Computed values

grain boundary diffusion of S along the Σ3(111)[1-10] symmetric tilt boundary of fcc Rh
functional: PBEsol
remark: the same calculation in r2SCAN missed its lab check
Arrhenius activation energy for diffusion along [1-10], including any point-defect formation term: 2.42 eV
Arrhenius activation energy for diffusion along [11-2], including any point-defect formation term: 2.42 eV
change in diffusion activation energy from bulk to boundary (direction of lowest activation energy): -0.09 eV
activation energy in the easiest direction minus the bulk value, plus the segregation energy: -0.19 eV